* Pr<sub>5</sub>Si<sub>2</sub>O<sub>8</sub>(SeO<sub>3</sub>)<sub>3</sub>F (space group P-1), N substituting for O, crystallographic site 2i, (x, y, z) = (0.36, 0.67, 0.09): HSE (remark: further charges may be stable; 4f levels left out) charge-state transition level (1−/1+) referenced to the VBM 1.99 eV, charge-state transition level (1−/1+) under the CBM 3.59 eV
* MgTeO<sub>4</sub> (space group P2/c), Sb substituting for Te: r²SCAN with HSE06 band edges (remark: further charges may be stable) charge-state transition level (1−/0) referenced to the VBM 1.67 eV, charge-state transition level (1−/0) under the CBM 1.95 eV